{"compound": "tellurium impurity at the CSL Σ5 (210)[001] symmetric tilt boundary in fcc silver", "system": "on an Ag site at a distance of 1.3 Å from the grain boundary plane, 1 solute atom per 0.75 nm² of boundary", "method": "r²SCAN", "remark": "this method missed its lab check", "segregation energy ΔE_seg from a bulk Ag substitutional site (negative if bound) [eV]": -0.31}